Simulation summary

* Y₂InN₃ (space group P3̄m1): LDA (remark: doubtful) hole conductivity effective mass (directional harmonic mean) 0.544 m0
* Cs₂NaFeF₆ (space group Fm3̄m): AM05 (remark: doubtful) hole conductivity effective mass (directional harmonic mean) 8.002 m0
* tetragonal barium dioxide (space group I4/mmm): PBEsol hole conductivity effective mass (directional harmonic mean) 2.678 m0
* ZrSi₂O₆ (space group C2): PBE hole conductivity effective mass (directional harmonic mean) 3.976 m0
* Ta₃NbO₁₀ (space group Pmm2): PBE hole conductivity effective mass (directional harmonic mean) 1.901 m0
* Cu₂InGaO₄ (space group P3̄m1): r2SCAN (remark: doubtful) hole conductivity effective mass (directional harmonic mean) 3.064 m0
* yttrium orthotantalate (space group P4̄m2): PBEsol (remark: doubtful) hole conductivity effective mass (directional harmonic mean) 1.326 m0
* scheelite-type strontium tungsten oxide, -4.5% equibiaxial strain in (001), other strain components zero: PBEsol hole conductivity effective mass (directional harmonic mean) 2.044 m0, strain energy 41.90 meV/atom, mean in-plane normal stress in the tension-positive convention -11.21 GPa